formula, symmetry, system, method, remark, result
OH-terminated amorphous SiO2 (4.1 OH nm⁻²), -, "band of the C-C stretch of CH bonded to two C and Ru (the lower in wavenumber of 2 such; one mode per cell) at the reacting site before the step O-H* + O-Ru(C5H5)* → (O)2Ru* + CpH (earlier: RuCp2 binds at O-H and loses Cp as CpH), lateral cell size 1.5 nm²", r²SCAN+rVV10, "such values missed their lab check in r2SCAN+rVV10; one small patch, and a learned potential made the glass", harmonic wavenumber 1120 cm-1; harmonic wavenumber with D in place of H 1062 cm-1
gas-phase dissociative electron attachment e⁻ + Sb(tBu)Cl2 → Sb(tBu)Cl + Cl⁻, -, -, CCSD(T)//ωB97X-D3(BJ), not checked against measurements, thermochemical threshold energy at 0 K -0.04 eV
"NH3(ads) → NH2(ads) + H(ads) on Ru(0001) with 1.3 nm⁻² of preadsorbed 1,5-cyclooctadiene", -, "1.59 nm² cell, cod: 1,5-cyclooctadiene", optB88-vdW//rev-vdW-DF2, the same calculation in rev-vdW-DF2 missed its lab check on clean surfaces' barriers; the clean surface's cell may differ in width, "energy of the transition state less that on the clean surface, both relative to the gas 0.25 eV"
corundum (Al2O3), -, "Y-on-Al substitution neighboring a H interstitial, charge -1, atom: Y with 1 H at 1.83 Å and 6 O at 2.10 to 2.27 Å, part of the defect", r²SCAN ΔSCF, "such values missed their lab check, which had only other elements", core-level Y 3d binding-energy shift (relative to Y on Al's site at charge 0) -1.55 eV; initial-state part of the Y 3d shift (relative to Y on Al's site at charge 0) -1.38 eV; final-state (screening) part of the Y 3d shift (relative to Y on Al's site at charge 0) -0.17 eV
2H-AlN, -, "O-on-N substitution neighboring an Y-on-Al substitution, charge 0, spin 1/2, about C1 symmetry, nucleus: Al with 4 N at 1.86 to 1.90 Å, 3.09 Å from the atom with the most spin", DD-PBE0 on HSE06 geometries, this charge is never the stable one, net spin on the atom (in its Voronoi cell) 0.014 electrons
4H-SiC (P63mc) with a substitutional Be concentration of 3.0×10²¹/cm³ (6.25% of C lattice sites), -, "periodic array of neutral dopants, site beside 4 Si (quasi-cubic), at the undoped r2SCAN lattice, site symmetry 3m", r2SCAN meta-GGA, "not checked against measurements; another form is close in energy, and other methods may prefer it", lattice strain along c if the cell were freed 1.812 %; lattice strain perpendicular to c if the cell were freed 0.475 %; linear lattice strain per dopant density 3.04 Å³; calculated change in the band gap from the dopants' lattice strain alone -0.066 eV
amorphous In-Ga oxide (In:Ga = 1:2), -, "O atom (bonded to 3 Ga; 3.90 Å from the defect) at an O vacancy with two H 3.5 and 4.1 Å away (charge 0; as two H on metals; the missing O was bonded to 1 In and 2 Ga; the metals nearest to the vacant site are Ga at 2.0 Å, In at 2.0 Å, Ga at 2.3 Å, In at 3.0 Å and In at 3.5 Å)", r2SCAN meta-GGA, such values missed their lab check; a learned potential made the glass, quadrupole coupling C_Q of ¹⁷O 6.62 MHz; field-gradient asymmetry η 0.51
Hf2Si2O5N2 (amorphous), -, "reaction Hf-N + H2 → Hf-H + H-N of one molecule with one Hf-N bond, one 2.05 Å Hf–N bond chosen for a low-energy product, attacked Hf bonded to 3 N + 3 O, leaving N bonded to 1 Si + 2 Hf, its other bonds at 116° and 130° to the reacting bond", transition-state theory on r²SCAN+rVV10, not checked against measurements; a learned potential made the glass; the attacked bond doesn't fully break; no tunnelling or back reaction, "log10 of the prefactor in s⁻¹ (including the zero-point term, 25 °C) 13.5; log10 of the prefactor in s⁻¹ (including the zero-point term, 400 °C) 13.0; log10 of the prefactor in s⁻¹ (including the zero-point term, 900 °C) 12.7"
rutile TiO2, "P42/mnm, tetragonal", "Hg-on-Ti substitution, total spin moment of 1 μB in the +1 charge state and 0 μB in the 0 charge state", HSE06 hybrid DFT, one charge is never the lowest (negative U); depends on the cell's size, mass-weighted displacement ΔQ between the charge states (+1/0) 2.29 amu^½ Å; largest displacement of an atom between the charge states (+1/0) 0.14 Å
lone W adatom on two epitaxial Cu monolayers strained to the in-plane lattice of the underlying Ir(111), -, -, DFT (PBEsol), "the same calculation in r2SCAN+rVV10 missed its lab check on metal adatoms; the adatom is metastable, as it's lower once it enters or rearranges the surface; it's partly embedded in the top layer; functionals disagree on its spin; the added element's arrangement is assumed", adsorption energy from the free atom (negative if bound) -4.546 eV
HfO2, Pca21, "Si on Hf's site next to a vacancy of O, charge +1, spin 1/2, on the O site with 4 Hf at a mean 2.18 Å, about C1 symmetry, nucleus: O with 3 Hf at 2.04 to 2.14 Å, 5.08 Å from the atom with the most spin", HSE06 hybrid DFT, the electron may be partly the host's own, net p spin on the atom (in its PAW sphere) 0.007 electrons
gas-phase DEA to MoF5(hmds) forming MoF5⁻ + hmds, -, hmds: bis(trimethylsilyl)amido, B2GP-PLYP-D3(BJ)//ωB97X-D3(BJ), not checked against measurements, thermochemical threshold energy at 0 K -0.36 eV
amorphous gallium zinc oxide with an atomic Ga:Zn ratio of 1:1, -, "O atom (bonded to 1 Ga and 2 Zn at 1.81 to 2.05 Å), defect-free, melt-quenched sample 3", r2SCAN meta-GGA, such values missed their lab check; a learned potential made the glass, quadrupole coupling C_Q of ¹⁷O 3.62 MHz; field-gradient asymmetry η 0.81
zinc-blende ZnSe, F-43m, "Al on Zn's site, charge +1", DFT (PBEsol), -, on-site force constant of Al (in any direction) 10.0 eV/Å²
gaseous Ni(OH)(dmap), -, name: (1-dimethylamino-2-propoxo)(hydroxo)nickel, ωB97M-V//ωB97X-D3(BJ), -, change in the anion's energy on relaxing from the neutral's geometry -0.25 eV
bare Pd(111), -, "surface Pd atom (bonded to 9 Pd, and to O of the adsorbate; 0.1 Å above the adsorbate-free surface's top heavy atom) beside intact adsorbed HCOOH, coverage 0.95 per nm²", r²SCAN ΔSCF on r²SCAN+rVV10 geometries, -, "core-level Pd 3d5/2 binding energy (from the Fermi level, calibrated to one measured line) 335.05 eV; core-level Pd 3d5/2 binding-energy shift (relative to the substrate's own line) -0.03 eV; initial-state part of the Pd 3d5/2 shift (relative to the substrate's own line) -0.03 eV; final-state (screening) part of the Pd 3d5/2 shift (relative to the substrate's own line) 0.00 eV"
a-SiO2/ML-MoS2, -, Mo atom (bonded to 1 F at 2.20 Å and 5 S at 2.37 to 2.39 Å; bonded to the added F; 3.1 Å into the monolayer MoS2 from the other interface) at an S vacancy with added 2 F (charge 0; 0.8 Å into the monolayer MoS2 from the interface) in a stack, r²SCAN ΔSCF on HSE06+D3(BJ) geometries, atoms' shifts narrowly missed their lab check; one small model of the interface, core-level Mo 3d binding-energy shift (relative to the same atom without the defect) 0.37 eV
HfZrO4, "Pc, monoclinic", "Y-on-Hf substitution, ferroelectric orthorhombic phase with alternating (001) planes of Hf and Zr, q = 0, S = 1/2, near-C1 symmetry", HSE06 hybrid DFT, "a lower, rearranged state exists; the defect's images may have set the spin's place", net spin on all the Hf atoms -0.03 electrons; net spin on all the O atoms 1.04 electrons; net spin on all the Y atoms 0.00 electrons; net spin on all the Zr atoms -0.01 electrons
a-Ga2O3, -, nearest metal to an H on metal at an O vacancy holding one H (charge +1), HSE06 ΔSCF on r²SCAN geometries, "not checked against measurements; a learned potential made the glass; without the cell's charged background, about 0.2 eV higher per unit of positive charge; some sites include a lasting rearrangement of the glass", "core-level Ga 2p binding-energy shift (relative to its element's mean in the defect-free film, mean over 24 sites where that is Ga) 0.15 eV; core-level Ga 2p binding-energy shift (relative to its element's mean in the defect-free film, lowest of 24 sites where that is Ga) -0.38 eV; core-level Ga 2p binding-energy shift (relative to its element's mean in the defect-free film, highest of 24 sites where that is Ga) 0.63 eV; core-level Ga 2p binding-energy shift (relative to its element's mean in the defect-free film, mean over the 14 sites where it's bonded to 3 O and 1 H) 0.11 eV; core-level Ga 2p binding-energy shift (relative to its element's mean in the defect-free film, mean over the 10 sites where it's bonded to 4 O and 1 H) 0.21 eV"
"SiH3Cl(ads) → SiH2Cl(ads) + H(ads) on Si-terminated PtSi(011), axes b < a < c, at an Pt precoverage of 17.7 nm⁻²", -, simulation cell of 1.58 nm² in the surface plane, RPBE//rev-vdW-DF2, not checked against measurements; an adsorbed state may be short-lived; it may split as it lands, reaction energy (each species adsorbed separately) -1.33 eV
fluorine interstitial close to the amorphous Al2O3/amorphous InGaZn4O7 interface, -, "5.3 Å inside a-Al2O3 from interface 1, Al coordination number 2 (q = +1) and 1 (q = -1)", r2SCAN meta-GGA, one site in one model; a metastable level in HSE06; the glass itself may hold the carrier; includes a wider rearrangement of the stack; its depth differs with its charge; the same calculation in HSE06 missed its lab check, transition level above valence band of amorphous InGaZn4O7 (0/-1) 0.13 eV
amorphous In-Ga oxide (In:Ga = 1:5), -, "Ga atom (bonded to 4 O at 1.79 to 1.88 Å), defect-free, quenched sample 3", HSE06 on r²SCAN geometries, such values missed their lab check; a learned potential made the glass, quadrupole coupling C_Q of ⁷¹Ga -13.6 MHz
combined attack of HF and H3O⁺ on an InF2(H2O)-OIn(OH)2(H2O) cluster representing In2O3 with In–O bond rupture in aqueous medium, -, "microsolvated by 3 additional H2O, c(preassociated etchant) = 1 mol/L, entering ligand first adds to the metal center", PBE0-D3(BJ)/SMD//B3LYP-D4, "this method missed its lab check; the metal has fewer neighbors than in many solids, so may react far more easily than its film; the metal may hold too few waters; ωB97M-V's barriers on metals are below measured ones; forms with a further bridge, which can be much lower, were left out", "Gibbs energy barrier at 25 °C (largest rise from the reactants or any minimum reached first) 53.5 kJ/mol; log10 of the Eyring rate per bond in s⁻¹ (25 °C, 1 mol/L of preassociated etchant) 3.4"
reaction CN* → C* + N* on Al/Co-terminated CoAl(110) precovered with 3.3 I per nm², -, simulation cell of 0.91 nm² in the surface plane, rev-vdW-DF2, -, C-N distance in the transition state (breaking bond) 1.92 Å; magnitude of the transition state's imaginary frequency (rigid slab) 346 cm-1; net Bader charge on the adsorbate in the transition state -2.55 e; zero-point correction to the forward barrier -0.05 eV
diamond cubic Si, -, "substitutional Ge dopant neighboring a Cu interstitial, charge 0, spin 1/2, about C2v symmetry, nucleus: Cu with 9 Si at 2.42 to 2.76 Å and 1 Ge at 2.79 Å, part of the defect and with the most spin", DD-PBE0 on HSE06 geometries, not checked against measurements; probably depends on the cell's size, quadrupole coupling eQVzz/h of ⁶³Cu 1.02 MHz
fragmentation of surface-bound Ni(CO)4 into Ni(CO)3 and CO adsorbates on Si-terminated NiSi2(111) after preadsorption of 5.2 × 10¹⁴ H atoms/cm², -, simulation cell of 1.15 nm² in the surface plane, optB88-vdW//rev-vdW-DF2, the same calculation in rev-vdW-DF2 missed its lab check on clean surfaces' barriers, "energy of the transition state less that on the clean surface, both relative to the gas -0.04 eV"
gaseous Ti(NEt2)4⁺, -, "doublet, cation of: tetrakis(diethylamido)titanium", ωB97X-D3(BJ), -, shortest Ti-N distance (center to ligand) 1.860 Å; longest Ti-N distance (center to ligand) 2.137 Å; smallest N-Ti-N angle 102 degrees; largest N-Ti-N angle 121 degrees
ZrSi2, Cmcm, "free-standing 0.59 nm diameter [001] nanowire, 6 atoms per repeat, as Zr2Si4, 300 K, current along the wire", PBEsol on rescaled r²SCAN geometries, not checked against measurements, ballistic conductance (Fermi level shifted by -0.2 eV) 2.86 G₀; ballistic conductance (Fermi level shifted by -0.1 eV) 3.52 G₀; ballistic conductance (Fermi level shifted by +0.1 eV) 4.16 G₀; ballistic conductance (Fermi level shifted by +0.2 eV) 4.44 G₀
Ag(111)-supported Sb5 cluster, -, unreacted with the surface, DFT (PBEsol), the same calculation in r2SCAN+rVV10 missed its lab check, energy of the heaped or upright form less the flat-lying form 0.98 eV
interstitial H atom close to the interface between SiO2 and 4H-SiC(11-20), -, "interface 1, site 1.5 Å inside 4H-SiC, bonding (1C, 1Si) at +1 and 2Si at -1", HSE06 hybrid DFT, one site in one model, "net spin moment (charge state 0) 1 μB; length of the H atom's shortest bond, to C (charge state 0) 1.080 Å; intrinsic atomic orbital (IAO) charge of the H atom (charge state 0) 0.17 e; largest Hirshfeld spin of one atom, on Si (charge state 0) 0.57 μB"
the reaction Rh(cod)(Cp)* + O* → Rh(Cp)* + cyclo[CH(O)CH2CH2CHCHCH2CH2CH]* on Rh(100), -, "cod: 1,5-cyclooctadiene", rev-vdW-DF2, this method puts whole depositions too far uphill, reaction energy (each species adsorbed separately) -1.38 eV
bare (10-10) surface of GaN, -, "ordered monolayer of the sulfonic acid C18H38O3S (R-SO3H → RSO3* + H*, R = octadecyl, H* on a surface anion), 4.06 molecules/nm², 2 per cell", rev-vdW-DF2, this kind of calculation missed its lab check; such changes were mostly too negative, "change in work function on coating (the step in the vacuum level, with no band bending) -0.10 eV"